When BaZrN2 (I-42d) is calculated with PET-MAD-S 1.6 (machine-learned potential), the bulk modulus is 86 GPa. When K1 Li2 Sb1 Se4 (I-42m, #121) is calculated with PET-OMat-S (machine-learned potential), the bulk modulus is 20 GPa.